First-principles data

Within r2SCAN-D4/SMD//B3LYP-D4 with no outer waters, the cathodic reaction of [As(C$_2$O$_4$)(OH)$_4$]⁻ with 2 H⁺ and 2 e⁻ to give [As(C$_2$O$_4$)(OH)$_2$]⁻ and 2 H$_2$O in aqueous media (ligand, in any protonation state: oxalate) (remark: the same calculation in ωB97M-V/SMD missed its lab check; the method's mean absolute error on like measurements is 0.26 V) is found to have an E°_red (vs. SHE) of 0.39 V.
Within optB86b-vdW on r2SCAN geometries, chromium diffusion via vacancies in hexagonal TaSi$_2$ (P6$_2$22) (on the Ta sublattice, in a pair with one Ta vacancy) (remark: not checked against measurements; an upper bound; a lower path may be missing; activation energies built on it missed their lab check) is found to have a migration barrier E$_m$ (∥ [010]) of 5.76 eV, an upper bound on the migration barrier for three-dimensional diffusion of 5.76 eV and a maximum saddle-point energy of the dopant-moving jumps, with the lowest dopant–vacancy pair as zero of 5.76 eV.
An O atom (of a hydroxyl; neighbours Ga at 2.05 Å (which has 6 O), In at 2.26 Å (5 O), In at 2.34 Å (6 O); H at 0.991 Å; 0.99 Å from the defect) at interstitial H (charge +1; as a hydroxyl; nearest metals Ga at 2.7 Å, In at 2.7 Å, In at 2.8 Å, In at 2.9 Å and In at 3.0 Å) in amorphous In-Ga-Zn oxide (In:Ga:Zn = 4:1:1) (1 eV broadening, energy scale calibrated to ZnO's measured peak) was studied in r2SCAN with half a core hole (remark: not checked against measurements; a learned potential made the glass; includes a lasting rearrangement of the glass), where its peak absorption cross section at the oxygen K edge (1st peak out of 4) equals 0.73 Mb, its cross section at the 2nd of 4 maxima in the O K-edge NEXAFS equals 0.89 Mb, its σ$_{abs}$ at the 3rd of 4 O K-edge peaks equals 1.10 Mb and its O K-edge absorption cross section at the 4th of 4 peaks equals 1.17 Mb.
The ligand transfer F* + Ga(NMe2)3 → NMe2* + GaF(NMe2)2, which hands NMe2 to a top Zn atom (originally bonded to 4 F and 1 O) on fluorinated wurtzite ZnO(10-10), with 11.9 F per nm² (1.34 nm² cell) was studied in transition-state theory on r2SCAN+rVV10 (remark: this method missed its lab check on barriers; a higher saddle may lie on the way; its electronic state is in doubt; the path was followed in a higher electronic state; the products lie above the transition state; the surface is metastable, as it has a lower form), where its common logarithm of the elementary-step rate constant in s⁻¹ at 150 °C, referenced to the adsorbed state equals -5.1, its common logarithm of the elementary-step rate constant in s⁻¹ at 250 °C, referenced to the adsorbed state equals -1.5 and its common logarithm of the elementary-step rate constant in s⁻¹ at 350 °C, referenced to the adsorbed state equals 0.9.
Within HSE06, the sulfur–gallium complex ($\mathrm{S_{As}}$–$\mathrm{Ga_{As}}$) in GaAs (charge +1, spin 1, about Cs symmetry, nucleus: Ga with 4 Ga at 2.39 to 2.52 Å, part of the defect and with the most spin) (remark: the ground state is unsure; the isotropic part lacks core polarization) is found to have an isotropic hf interaction constant a of ⁶⁹Ga of -89.3 MHz and a Ga-69 dipolar hyperfine constant A$_{dip}$ (A∥ = A$_{iso}$ + 2A_dip) of -40.3 MHz.
Within r2SCAN, an O atom (bonded to 3 In; 3.40 Å from the defect) at interstitial H (charge -1; as a hydroxyl; nearest metals In at 2.6 Å, In at 2.7 Å, In at 2.7 Å, In at 2.8 Å and In at 2.9 Å) in am-In$_2$O$_3$ (remark: such values missed their lab check; a learned potential made the glass; it may ionize in a larger cell; metals trap two of the electrons, and in HSE06 such forms are almost never as stable as charge +1; includes a lasting rearrangement of the glass) is found to have a nuclear quadrupole coupling constant C_Q of ¹⁷O of 4.26 MHz and a quadrupolar asymmetry of 0.54.
Re migration by the vacancy mechanism in Ti2N (P42/mnm) (on Ti's site, paired with a vacancy of Ti, rich limits set by the pure elements or spontaneous vacancies, ignoring other compounds) was studied in RPBE on r2SCAN geometries (remark: the same calculation in r2SCAN missed its lab check; diffusion in real samples may be far faster), where its Q with thermal equilibrium vacancies (Ti-rich limit) equals 6.54 eV and its Q with thermal equilibrium vacancies (N-rich limit) equals 4.77 eV.
WBr5 + SiH3N(CH3)2 → W(N(CH3)2)Br4 + SiH3Br (ligand exchange, gas phase) was studied in PBE0-D3(BJ)//ωB97X-D3(BJ) (remark: not checked against measurements; strong spin-orbit coupling is left out), where its enthalpy of reaction at 298 K equals -69.3 kJ/mol.